crystal, space group, system, theory, density of states N(E) averaged over approximately E_F ± 0.4 eV [states/eV per atom]
Cu2AgSbSe4, #121, "silicon atom occupying an antimony lattice site, 1 out of 4", r²SCAN+rVV10, 0.361